When the reaction O-Cu(hfac)* + H2 → O-CuH* + Hhfac (co-reactant's ligand exchange; following O-H* + Cu(hfac)2 → O-Cu(hfac)* + Hhfac; the grafted Cu is bonded to one O of the surface) on low-cristobalite SiO₂(101) with 4.9 single silanol groups per square nanometre (1.63 nm² cell) is calculated with HSE06-D3(BJ)//r2SCAN+rVV10 (remark: r2SCAN+rVV10 missed its lab check on barriers), the activation barrier (from the adsorbed state) is 1.11 eV, the transition-state energy (relative to the separated reactants) is 0.91 eV, the reverse barrier (from the adsorbed products) is 0.05 eV and the overall barrier (largest rise from any state to a later one, desorption included) is 1.57 eV.